First-principles data

Nickel replacing cobalt (Ni_Co) in TaCoGe (F-43m) (substituted fraction x = 1/8) was studied in DFT-HSE06, where its computed widest DOS gap near the Fermi level E_F equals 1.523 eV and its computed E_LUMO − E_HOMO equals 0.000 eV.